Computed values

At the TASK level, FeCo3Pt2 in P2/m shows a density of states N(E) averaged over approximately EF ± 0.2 eV of 0.844 states/eV per atom, a spin polarization around the Fermi energy of -74.94 % and a max. atomic spin moment ms of 3.107 μ_B.